amorphous Al2O3 with 7.2 OH per nm², reaction O-[C3H9Si]* + MoO2Cl2 → O-MoOCl2(O[C3H9Si])* at a full inhibitor layer of (dimethylamino)trimethylsilane (bound by SiMe3(NMe2) + H* → SiC3H9* + C2H7N; 2.7 per nm²), 1.11 nm² cell, gas at 10 Pa; transition-state theory on r2SCAN+rVV10 (remark: not checked against measurements; one patch of a glass that a learned potential made; the product can fall back, so it assumes a further step that takes 1 s; the slab has a lower form; with estimated vibrations); log10 of the net rate per site in s⁻¹, ignoring competing reactions (250 °C): -6.4; log10 of the net rate per site in s⁻¹, ignoring competing reactions (400 °C): -5.3; log10 of the net rate per site in s⁻¹, ignoring competing reactions (550 °C): -6.5